r2SCAN meta-GGA run on TiVAl₄B₁₂ (#183) finished: density = 3.73 g/cm³, energy above competing phases = 29 meV/atom, cohesive energy = 5.76 eV/atom, states at Fermi level = 0.21 per eV per atom
r2SCAN meta-GGA run on NaInSn₃Ge₂ (#18) finished: volume = 30 Å³/atom
HSE06 hybrid DFT run on SrMg2P2 (P-3m1) finished: energy of formation = -1.1 eV/atom
r2SCAN+rVV10 run on Si₃As₄ (#121) finished: net moment = 0.0 μB/atom
r2SCAN meta-GGA run on NaGeSi₂As₃ (#173) finished: density = 4.05 g/cm³, cohesive energy = 3.33 eV/atom
r2SCAN+rVV10 run on Li₆PdSc₂O₇ (#2) finished: energy of formation = -2.5 eV/atom
r2SCAN+U run on V₃Si₂O₈ (#7) finished: shear modulus = 99 GPa, Young's modulus = 252 GPa
HSE06 with spin-orbit coupling run on Ag₂Bi₂WO₇ (#9) finished: spin splitting at the conduction edge in HSE06 = 90 meV, linear coefficient of the conduction edge's spin splitting in HSE06 = 0.27 eV Å, share of Rashba's pattern in the conduction edge's spins in HSE06 = 40 %, share of the conduction edge's spins on one axis in HSE06 = 67 %, overall share of the conduction edge's spins on one axis in HSE06 = 52 %, valley splitting of the valence edge in HSE06 = 0.000 meV